Calculations on the Cu(110)/monolayer PtSe2 contact with r2SCAN+rVV10 yield a work of adhesion W_adh for rigid separation of 1.28 J m-2, a monolayer–substrate separation of 2.08 Å, a contact work function of 4.52 eV and a change in vacuum level upon adsorption of the 2D material of 0.344 eV.
Calculations on monolayer TiS3 on ZrN(100) with r2SCAN+rVV10 (remark: the sheet didn't stay whole) yield a work of adhesion W_adh for rigid separation of 3.46 J m-2, a monolayer–substrate separation of 2.56 Å, a contact work function of 2.16 eV and a change in vacuum level upon adsorption of the 2D material of 2.80 eV.
With r2SCAN+rVV10, we obtain for the VS2/monolayer SnSe contact a work of adhesion W_adh for rigid separation of 0.418 J m-2, a monolayer–substrate separation of 3.12 Å, a contact work function of 5.68 eV and a change in vacuum level upon adsorption of the 2D material of -0.812 eV.
With r2SCAN+rVV10, we obtain for monolayer GaS on TiS2 a work of adhesion W_adh for rigid separation of 0.236 J m-2, a monolayer–substrate separation of 3.35 Å, a contact work function of 6.00 eV and a change in vacuum level upon adsorption of the 2D material of -0.190 eV.
With r2SCAN+rVV10, we obtain for monolayer PtSe2 on TaS2 a work of adhesion W_adh for rigid separation of 0.301 J m-2, a monolayer–substrate separation of 3.25 Å, a contact work function of 6.14 eV and a change in vacuum level upon adsorption of the 2D material of -0.415 eV.
Calculations on monolayer phosphorene on Ga(010) with r2SCAN+rVV10 (remark: the sheet didn't stay whole) yield a work of adhesion W_adh for rigid separation of 1.21 J m-2, a monolayer–substrate separation of 2.41 Å, a contact work function of 4.88 eV and a change in vacuum level upon adsorption of the 2D material of -0.0391 eV.
Calculations on the Sc(0001)/monolayer SnO contact with r2SCAN+rVV10 yield a work of adhesion W_adh for rigid separation of 1.40 J m-2, a monolayer–substrate separation of 2.66 Å, a contact work function of 3.73 eV and a change in vacuum level upon adsorption of the 2D material of 0.141 eV.
Calculations on the AuIn2(111)/monolayer MoTe2 contact with r2SCAN+rVV10 yield a work of adhesion W_adh for rigid separation of 0.469 J m-2, a monolayer–substrate separation of 2.97 Å, a contact work function of 4.21 eV and a change in vacuum level upon adsorption of the 2D material of 0.0250 eV.
With r2SCAN+rVV10, we obtain for the TaS2/monolayer TiS3 contact a work of adhesion W_adh for rigid separation of 0.304 J m-2, a monolayer–substrate separation of 3.28 Å, a contact work function of 6.10 eV and a change in vacuum level upon adsorption of the 2D material of -0.467 eV.
With r2SCAN+rVV10, we obtain for the TiS2/monolayer WSSe (Se side down) contact a work of adhesion W_adh for rigid separation of 0.297 J m-2, a monolayer–substrate separation of 3.38 Å, a contact work function of 5.94 eV and a change in vacuum level upon adsorption of the 2D material of 0.0202 eV.